DFT results

| formula | symmetry | case | functional | remark | mean clamped-ion dielectric constant | long-wavelength refractive index n_∞ averaged over polarisation directions |
|---|---|---|---|---|---|---|
| Ca3Al2Te6 | R3 | -2% equibiaxial strain in (0001) | r2SCAN | doubtful: it relaxed to a cell whose proportions differ from the given one's by over 8% | 5.197 | 2.280 |
| Y2Se3 | C2/c | - | PBEsol | doubtful | 7.847 | 2.801 |